formula; space group; system; functional; remark; enthalpy of formation [eV atom⁻¹]
AlGaP2; Pmc21; -; PET-MAD-S 1.6 (machine-learned potential); -; -0.62
NiFeB; Ima2; -; PBEsol; -; -0.29
MoWNbS6; Cm; nanosheet, 1-layer; PBEsol; doubtful: it includes the strain energy of another functional's geometry; -0.98
WTa; Cmmm; -; PBE; doubtful: it includes the strain energy of another functional's geometry; -0.05
GaInAl3As5; Pm; -; r2SCAN; -; -0.53
VTiGe2; Imm2; -; PBEsol; -; -0.36
Ga3AlCo4; Im-3m; -; PBE; -; -0.34
NbNO; C2/m; -; MACE-MPA-0+D3(BJ) (machine-learned potential); -; -1.72
GaB2N3; Imm2; -; PET-OMat-S (machine-learned potential); -; -0.79
Mo4Nb3; C2/m; -; LDA; doubtful: it includes the strain energy of another functional's geometry; -0.10
AlGa5Sb6; C222; -; r2SCAN; -; -0.23
MoW3S5TeSe2; Pm; -; SevenNet-0 (machine-learned potential); doubtful: it includes the strain energy of another functional's geometry; -0.73
SnTaSe4; P2/m; -; LDA; doubtful: it includes the strain energy of another functional's geometry; -0.53
Li4SeSO8; P-1; -; r2SCAN; -; -1.80
Y4O4TeSe; Cmmm; -; MACE-MPA-0 (machine-learned potential); -; -3.09
CsSrBr3; Pnma; -; PBEsol; -; -2.15
SrAuSi3; I4mm; -; PET-OMat-S (machine-learned potential); -; -0.36
SnZrHf2O8; I-42m; -; PBE; -; -2.99
ScLiTe4; P21/c; -; PET-OMAD-S (machine-learned potential); -; -0.72
Ga6Te4SeS; Cm; -; PBE+D3(BJ); -; -0.40
Zn6CdMgO8; Pm; -; SevenNet-0 (machine-learned potential); -; -1.55
NbTa2AsO10; Amm2; -; r2SCAN; doubtful: it includes the strain energy of another functional's geometry; -2.50
NbMoV2S8; Pmmm; -; SevenNet-l3i5 (machine-learned potential); -; -0.64
Al2Fe4NbTa; R-3m; -; MACE-MPA-0 (machine-learned potential); -; -0.40
Ni3PdSi4; Pm; -; PBE; -; -0.49
SnGe3Te4; Cm; -; PBEsol; -; -0.14
AlScInN3; Cm; -; PET-OMat-S+D3(BJ) (machine-learned potential); -; -1.08
ZrSnHf2Si2O12; C2; -; PBE; doubtful: it includes the strain energy of another functional's geometry; -2.76
Ag3ClF2; I4/mmm; -; PBEsol; -; -0.71
MoWP3As; Cm; -; PET-OMAD-S (machine-learned potential); -; -0.45
Cd4S3O; Pm-3m; -; RPBE; -; -0.45
Cd3ZnTe3Se; R3m; -; RPBE; doubtful: it includes the strain energy of another functional's geometry; -0.52